Relaxed structures from a DFT study of these cases:
- HfCl4 adsorbed on a full inhibitor layer of (dimethylamino)trimethylsilane (bound by SiMe3(NMe2) + H* → SiC3H9* + C2H7N; 3.1 per nm²) on hydroxylated monoclinic HfO2(-111), with 2.3 terminal OH and 2.3 bridging OH per nm²
- the reaction O-[C3H9Si]* + HfCl4 → O-HfCl3* + [C3H9Si]Cl at a full inhibitor layer of (dimethylamino)trimethylsilane (bound by SiMe3(NMe2) + H* → SiC3H9* + C2H7N; 3.1 per nm²) on hydroxylated monoclinic HfO2(-111), with 2.3 terminal OH and 2.3 bridging OH per nm²
- the reaction O-H* + HfCl4 → O-HfCl3* + HCl at a full inhibitor layer of (dimethylamino)trimethylsilane (bound by SiMe3(NMe2) + H* → SiC3H9* + C2H7N; 3.1 per nm²) on hydroxylated monoclinic HfO2(-111), with 2.3 terminal OH and 2.3 bridging OH per nm²
- HfCl4 adsorbed on a full inhibitor layer of (dimethylamino)trimethylsilane (bound by SiMe3(NMe2) + H* → SiC3H9* + C2H7N; 3.1 per nm²), less one molecule per cell, on hydroxylated monoclinic HfO2(-111), with 2.3 terminal OH and 2.3 bridging OH per nm²
- the reaction O-H* + HfCl4 → O-HfCl3* + HCl at a full inhibitor layer of (dimethylamino)trimethylsilane (bound by SiMe3(NMe2) + H* → SiC3H9* + C2H7N; 3.1 per nm²), less one molecule per cell, on hydroxylated monoclinic HfO2(-111), with 2.3 terminal OH and 2.3 bridging OH per nm²
- the reaction O-[C3H9Si]* + HfCl4 → O-HfCl3* + [C3H9Si]Cl at a full inhibitor layer of (dimethylamino)trimethylsilane (bound by SiMe3(NMe2) + H* → SiC3H9* + C2H7N; 3.1 per nm²), less one molecule per cell, on hydroxylated monoclinic HfO2(-111), with 2.3 terminal OH and 2.3 bridging OH per nm²

They can include metastable forms and reference structures, such as a clean host or a free molecule. Learned potentials proposed many of the starting structures, and made any amorphous part.

A slab (C6Cl3H27Hf37O78Si2), relaxed in r2SCAN+rVV10 with the first 45 atoms held:
153
Lattice="11.8704 0 0 -4.9449 11.0328 0 0 0 30" pbc="T T F"
H 5.751 0.775 6.004
H 0.148 4.439 6
H 6.411 8.122 6.001
O 6.536 0.742 6.556
O 0.933 4.409 6.553
O 7.196 8.091 6.554
H 7.313 2.317 6.789
H 1.708 5.995 6.787
H -3.897 9.674 6.787
O 7.827 3.063 7.194
O 2.221 6.74 7.193
O -3.384 10.418 7.194
O 10.59 0.437 7.717
O 4.985 4.115 7.717
O -0.62 7.793 7.717
O 4.18 0.523 7.891
O -1.425 4.201 7.891
O 4.84 7.878 7.891
O 1.743 1.992 8.309
Hf 9.5 2.307 8.263
O 8.008 5.67 8.308
Hf 3.895 5.984 8.263
O 2.403 9.348 8.307
Hf -1.71 9.662 8.263
Hf 6.26 0.164 8.485
O 8.253 0.694 8.528
Hf 3.756 2.563 8.468
Hf 0.655 3.841 8.484
O 2.648 4.372 8.528
Hf -1.849 6.241 8.467
Hf 6.92 7.519 8.484
O -2.957 8.05 8.527
Hf 4.416 9.918 8.467
Hf 0.508 0.409 8.787
Hf 6.774 4.087 8.787
Hf 1.168 7.764 8.787
O 5.817 2.115 9.188
O 0.213 5.793 9.187
O 6.478 9.47 9.187
O -0.555 2.245 9.378
O 5.71 5.923 9.378
O 0.105 9.6 9.378
O 8.502 3.201 9.729
O 2.897 6.879 9.728
O -2.708 10.556 9.728
O 3.702 2.777 10.437
O -1.906 6.455 10.433
O 4.359 10.119 10.429
O 6.616 0.142 10.788
O 1.02 3.833 10.794
O 7.268 7.496 10.789
O 0.208 0.307 10.942
O 6.471 3.985 10.943
O 0.867 7.648 10.942
Hf 5.489 1.977 11.301
Hf -0.116 5.657 11.29
Hf 6.156 9.329 11.289
Hf -0.265 2.29 11.544
Hf 0.39 9.631 11.545
O 4.223 0.408 11.598
O -1.387 4.096 11.58
Hf 5.995 5.96 11.579
O 4.885 7.763 11.623
O 9.634 1.685 11.689
Hf 8.51 3.5 11.743
O 4.022 5.352 11.686
O -1.583 9.032 11.673
Hf 2.915 7.16 11.753
Hf -2.698 10.841 11.751
Hf 8.364 0.125 11.972
Hf 2.774 3.787 12.003
Hf -2.857 7.483 11.991
O 2.441 9.13 12.348
O 1.785 1.798 12.356
O 8.027 5.483 12.354
O 7.242 1.96 12.489
O 1.627 5.627 12.528
O -3.98 9.302 12.49
O -1.069 6.666 12.844
O 5.201 10.333 12.833
O 4.553 2.975 12.86
O -0.243 2.632 13.561
O 5.964 6.22 13.636
O 0.387 9.904 13.569
O 8.824 3.54 13.908
O -2.388 10.843 13.905
O 3.236 7.149 13.957
O 8.02 0.002 14.054
O 2.487 3.693 14.128
O -3.191 7.353 14.102
Hf 1.477 1.681 14.468
Hf 7.744 5.357 14.482
Hf 2.137 9.033 14.468
O 5.609 1.36 14.758
Hf 7.611 1.927 14.793
O 0.001 5.075 14.775
Hf 1.95 5.618 14.785
Hf -1.122 6.891 14.801
Hf -3.587 9.321 14.846
Hf 5.159 10.603 14.782
O 0.231 0.138 14.85
Hf 4.536 3.13 14.86
O 6.522 3.755 14.941
O 6.295 8.769 14.852
O 0.908 7.449 14.976
Hf -1.266 3.479 15.051
Hf 5.03 7.237 15.133
Hf -0.601 10.788 15.069
O 9.705 1.573 15.304
O -1.497 8.874 15.344
O 3.245 1.595 15.503
O 3.922 9.068 15.461
O -2.34 5.346 15.565
O 4.082 5.251 15.606
O 0.438 2.681 16.094
O 6.753 6.327 16.094
O 1.149 10.046 16.071
H 1.642 10.789 16.482
H 0.931 3.384 16.556
O 7.431 1.433 16.728
O 1.8 5.125 16.799
H 7.215 6.814 16.784
O -3.706 9.41 16.813
H 3.71 0.248 17.498
H 5.37 11.031 17.537
Cl 4.751 3.072 17.622
H 8.953 3.833 17.618
Hf 3.487 5.135 17.639
H 10.412 2.781 17.672
H -0.652 9.584 17.719
H 3.867 10.09 17.733
Cl 4.451 7.362 17.805
Si 8.348 1.455 18.093
C 9.435 2.99 18.126
C -1.304 10.365 18.109
C 4.445 10.932 18.12
H 0.787 1.048 18.169
Si -3.102 9.847 18.272
C 0.953 0.304 18.955
H -2.658 7.531 19.039
H 9.645 3.327 19.144
H -0.903 10.672 19.08
H 4.754 10.664 19.133
H -0.014 0.056 19.392
C -3.242 8.377 19.411
H 6.528 0.605 19.532
H 7.586 8.056 19.495
C 7.235 1.437 19.586
H 1.557 0.777 19.734
H 6.656 2.357 19.679
Cl 2.918 4.981 19.938
H -2.887 8.603 20.419
H 7.82 1.316 20.501
